Computed values

According to PBE0-D3(BJ)/SMD//B3LYP-D4, the scission of the Si-N bond of Si(NHSiH$_{3}$)(NH$_{2}$)$_{2}$-NH$_{2}$ (a Si3N4 model cluster) by H$_{2}$F$_{3}$⁻ in aqueous solution (3 further explicit waters, etchant at 1 mol/L, associative path) (remark: this method missed its lab check) has a complexation free energy at 25 °C (reactant complex minus separated reactants) of -9.1 kJ mol⁻¹, a ΔG‡(TS1) vs. separated reactants (Si–F formation, 25 °C) of 20.3 kJ mol⁻¹, a Gibbs free energy at 25 °C of adduct intermediate Int1 referenced to the infinitely separated reactants of -43.8 kJ mol⁻¹, a G(INT2, adduct) − G(separated reactants) at 25 °C of -43.3 kJ mol⁻¹, a free energy of the second transition state (Si–N bond breaking and hydrogen transfer) with respect to the isolated reactants at 25 °C of -16.3 kJ mol⁻¹ and a free energy of the product complex with respect to the isolated reactants at 25 °C of -95.4 kJ mol⁻¹.
According to r2SCAN-D4/SMD//B3LYP-D4, Ge(OH)$_{3}$-OSiH$_{3}$ + H2O (aqueous Ge–O cleavage, SiGe oxide cluster model) (1 further explicit water, in pure water, associative path) (remark: this method missed its lab check) has a complexation free energy at 25 °C (reactant complex minus separated reactants) of 11.7 kJ mol⁻¹, a G$_{rel}$ of the intermediate (adduct, 25 °C, separated reactants as reference) of 24.4 kJ mol⁻¹, a free energy of the second transition state (Ge–O bond breaking and 2 hydrogen transfers) with respect to the isolated reactants at 25 °C of 62.3 kJ mol⁻¹ and a free energy of the product complex with respect to the isolated reactants at 25 °C of 19.5 kJ mol⁻¹.